Computed values

[RPBE] P substituting for Ir at the Σ3 (112)[1-10] symmetric tilt grain boundary in CsCl-type IrAl, one solute atom per 0.88 nm² (remark: not checked against measurements): segregation energy from a substitutional site in bulk IrAl (negative if bound) (most stable site) = -0.92 eV